{"formula": "tetragonal C2Cr4GeLa2Si3", "sg": "I4mm, tetragonal", "xc": "MACE-MPA-0 (machine-learned potential)", "remark": "doubtful: the cell and its end members may not have kept one structure", "mixing energy relative to LaCr2Si2C and LaCr2Ge2C in the P4/mmm structure [meV per atom]": 1.793}